Computed values

We ran r2SCAN meta-GGA on rhombohedral palladium telluride Pd$_3$Te$_2$ (R32) and found that its theoretical density is 8.86 g/cm^3, its signed distance to the hull of all other phases (positive above) is -65 meV per atom, its cohesion energy is 3.77 eV/atom and its DOS at the Fermi level is 0.34 per eV per atom. Measurements on Pd3Te2 (Rh3Te2 type, Cmcm) find a density of 9.87 g/cm³ (X-ray density, X-ray diffraction).
When K3Fe2Co10As36 (P1) is calculated with r2SCAN meta-GGA, the bulk modulus is 119 GPa.